Computed values

formula & symmetry & system & method & remark & result & observed \\
\hline
NbAg3 & P4/nmm & - & r2SCAN-L & - & R(589 nm) 67.89 %; RI at 589 nm 2.068; 589 nm extinction coefficient 4.043; RI at 193 nm 0.941; 193 nm extinction coefficient 1.695 & - \\
GaNi7As2 & I4/mmm, tetragonal & - & DFT (PBEsol) & - & R(589 nm) 63.31 %; RI at 589 nm 2.128; 589 nm extinction coefficient 3.663; RI at 193 nm 1.612; 193 nm extinction coefficient 1.852 & - \\
LuAP & R3m, rhombohedral & at the lattice parameters of BiAlO3 & HSE06+BSE & - & R(589 nm) 12.43 %; RI at 589 nm 2.089 & unstrained LuAlO3 (Pnma): refractive index = 1.94 (298 K, Ce-activated) \\
AgCu5P & P4/mmm, tetragonal & shear strain of +6.75% between the [110] and [001] directions & r2SCAN meta-GGA & - & R(589 nm) 57.25 %; RI at 589 nm 2.290; 589 nm extinction coefficient 3.256; RI at 193 nm 1.266; 193 nm extinction coefficient 1.658 & - \\
Al2CuInO5 & P3m1 & - & rev-vdW-DF2 & - & R(589 nm) 16.76 %; RI at 589 nm 2.169; 589 nm extinction coefficient 0.616; RI at 193 nm 2.102; 193 nm extinction coefficient 0.803 & - \\
Zn2Pb3S3Se2 & R-3m & - & DFT (PBEsol) & - & R(589 nm) 49.14 %; RI at 589 nm 4.880; 589 nm extinction coefficient 1.950; RI at 193 nm 1.129; 193 nm extinction coefficient 1.803 & - \\
ordered HgSe0.5Te0.5 & Pmmn, orthorhombic & - & r2SCAN meta-GGA & - & R(589 nm) 48.28 %; RI at 589 nm 4.305; 589 nm extinction coefficient 2.270; RI at 193 nm 1.132; 193 nm extinction coefficient 1.439 & - \\
BaEuCu2Se2F2 & P4mm & - & MS-PBEl & - & R(589 nm) 21.92 %; RI at 589 nm 2.739; 589 nm extinction coefficient 0.229; RI at 193 nm 2.850; 193 nm extinction coefficient 1.490 & - \\
Hf3NbAl12 & Im-3m & - & OFR2 & - & R(589 nm) 49.54 %; RI at 589 nm 2.749; 589 nm extinction coefficient 2.782; RI at 193 nm 1.062; 193 nm extinction coefficient 2.769 & - \\
Ag3LiNaKP2 & R3m, rhombohedral & at the lattice parameters of KNaLiAu3P2 & SOGGA11-X & doubtful & R(589 nm) 23.22 %; 589 nm extinction coefficient 0.000 & - \\
ZrHf2SiSe8 & P-42m, tetragonal & - & GAM & - & R(589 nm) 37.05 %; RI at 589 nm 3.469; 589 nm extinction coefficient 1.439; RI at 193 nm 1.434; 193 nm extinction coefficient 1.888 & - \\
ordered V3Al0.5Ga0.5 & Amm2, orthorhombic & at the lattice parameters of Ta6AlGa & DFT (PBEsol) & - & R(589 nm) 59.74 %; RI at 589 nm 4.011; 589 nm extinction coefficient 3.839; RI at 193 nm 0.974; 193 nm extinction coefficient 2.341 & - \\
La5As4Bi & I4/mmm & -3% uniaxial strain along [110] & DFT (PBEsol) & - & R(589 nm) 35.30 %; RI at 589 nm 3.138; 589 nm extinction coefficient 1.509; 193 nm extinction coefficient 2.399 & - \\
dichromium carbide & I4/mcm, tetragonal & at the lattice parameters of Cr2B & DFT (PBEsol) & - & R(589 nm) 62.61 %; RI at 589 nm 3.369; 589 nm extinction coefficient 4.118; RI at 193 nm 1.909; 193 nm extinction coefficient 3.083 & - \\
graphite (carbon) & P63/mmc, hexagonal & -0.75% axial strain in the [1-100] direction & rVV10 & - & R(589 nm) 27.80 %; RI at 589 nm 2.554; 589 nm extinction coefficient 1.232; RI at 193 nm 0.935; 193 nm extinction coefficient 0.410 & unstrained C (graphite, P63/mmc): refractive index = 2.52 (at 550 nm, ellipsometry) \\
PbGe2Si5 & Pmm2, orthorhombic & 8 GPa & r2SCAN+rVV10 & - & R(589 nm) 40.66 %; RI at 193 nm 1.044; 193 nm extinction coefficient 2.842 & - \\
Al2Nb3 & P4/mbm, tetragonal & 10 GPa & MS-PBEl & - & R(589 nm) 52.44 %; RI at 589 nm 3.669; 589 nm extinction coefficient 3.010; RI at 193 nm 1.516; 193 nm extinction coefficient 1.748 & - \\
strontium oxide & P63/mmc, hexagonal & (11-20) biaxial strain, ε = -1% & HSE06+BSE & - & R(589 nm) 12.58 %; RI at 589 nm 2.099 & unstrained SrO (Fm-3m): refractive index = 1.802 (long-wavelength limit, n infinity) \\
Sn2MgSrSe4 & Cmmm, orthorhombic & under biaxial strain of +3% in the (100) plane, other dimensions fixed & DFT (PBEsol) & - & R(589 nm) 50.97 %; RI at 589 nm 3.539; 589 nm extinction coefficient 2.876; RI at 193 nm 1.428; 193 nm extinction coefficient 1.912 & - \\
AsAlNSb & P3m1, trigonal & at the lattice parameters of InAlNSb & DFT (PBEsol) & - & R(589 nm) 44.78 %; RI at 589 nm 2.756; 589 nm extinction coefficient 2.420; RI at 193 nm 1.158; 193 nm extinction coefficient 2.251 & - \\
Pb3HgTe4 & P4/mmm & - & r2SCAN meta-GGA & - & R(589 nm) 58.42 %; 589 nm extinction coefficient 3.533; RI at 193 nm 1.398; 193 nm extinction coefficient 1.290 & - \\
In3SrBa2Ge3H3 & R3, rhombohedral & - & HSE12 & - & R(589 nm) 39.20 %; RI at 589 nm 4.206; 589 nm extinction coefficient 0.755; RI at 193 nm 0.913; 193 nm extinction coefficient 2.061 & - \\
Y4P3Bi & Pm-3m, cubic & - & MS2 & - & R(589 nm) 36.38 %; RI at 589 nm 3.155; 589 nm extinction coefficient 1.604; RI at 193 nm 1.671; 193 nm extinction coefficient 1.976 & - \\
Bi2Ni2SrBa3O12 & P-4m2, tetragonal & - & DFT (PBEsol) & - & R(589 nm) 45.58 %; RI at 589 nm 1.206; 589 nm extinction coefficient 1.999; RI at 193 nm 2.332; 193 nm extinction coefficient 0.613 & - \\
magnesium telluride & F-43m, cubic & -4.5% axial strain in the [111] direction & HSE06+BSE & - & R(589 nm) 21.79 %; RI at 589 nm 2.751 & - \\
InGa2NAsP & Pm & - & r2SCAN+rVV10 & - & R(589 nm) 28.89 %; RI at 589 nm 3.281; 589 nm extinction coefficient 0.358; RI at 193 nm 1.711; 193 nm extinction coefficient 2.459 & - \\
NdGaO3 & Pm-3m & - & r2SCAN meta-GGA & - & R(589 nm) 14.64 %; RI at 589 nm 2.231; 589 nm extinction coefficient 0.126; RI at 193 nm 2.624; 193 nm extinction coefficient 0.688 & - \\
Mo3Nb5 & P4/mmm, tetragonal & 15 GPa & DFT (PBEsol) & - & R(589 nm) 59.53 %; RI at 589 nm 3.251; 589 nm extinction coefficient 3.750; RI at 193 nm 0.977; 193 nm extinction coefficient 2.998 & - \\
Na2Ga2GeSn & P-6m2 & - & r2SCAN meta-GGA & - & R(589 nm) 55.40 %; RI at 589 nm 2.801; 589 nm extinction coefficient 3.267; RI at 193 nm 0.519; 193 nm extinction coefficient 2.040 & - \\
W3ReMn8 & P3m1 & - & r2SCAN meta-GGA & doubtful: two programs disagree under PBEsol & R(589 nm) 67.90 %; 589 nm extinction coefficient 4.577; 193 nm extinction coefficient 2.758 & - \\
purple plague (AuAl2) & - & - & DFT-LDA & - & R(589 nm) 24.07 %; RI at 589 nm 1.964; 589 nm extinction coefficient 1.249; RI at 193 nm 0.847; 193 nm extinction coefficient 1.902 & - \\
Ti2Fe2In & P4/mbm & - & DFT (PBEsol) & doubtful: two programs disagree under PBEsol & R(589 nm) 55.67 %; 589 nm extinction coefficient 3.355 & - \\